{"formula": "Ti₃NbV₂(PO₄)₆", "sg": "R3", "xc": "r2SCAN+U", "phosphorus 3p occupation number per atom": 1.0, "phosphorus 3p band centre (filled states only, valence band top at zero) [eV]": -7.80, "oxygen 2p occupation number per atom": 5.0, "oxygen 2p band centre (filled states only, valence band top at zero) [eV]": -5.58}